First-principles data

Q: What does DFT-PBEsol give for N substituting for O (next to 3 Mg and 1 Zn) in MgZnO2 (Pmc21) (1 in 16)?
A: The total magnetic moment per cell is 1 Bohr magnetons and the maximum site-projected spin moment is 0.512 Bohr magnetons.

Task: estimate the DFT-PBEsol result for Bi substituting for Zn (site 2 of 2) in Mg5Zn3Se8 (Cmm2) (1 in 6).
Answer: total magnetic moment per cell 1 Bohr magnetons and maximum site-projected spin moment 0.204 Bohr magnetons

Task: estimate the DFT-r2SCAN result for a neutral aluminum monovacancy (site 2 of 3) in triclinic Al<sub>3</sub>GaInP<sub>5</sub> (P1) (40-atom supercell).
Answer: total magnetic moment per cell 3 Bohr magnetons and maximum site-projected spin moment 0.398 Bohr magnetons

Q: What does DSH give for arsenic on the sulfur site in tetragonal CuSrSF (P4/nmm) (1 of 8 replaced) (remark: doubtful)?
A: The total magnetic moment per cell is 1 Bohr magnetons.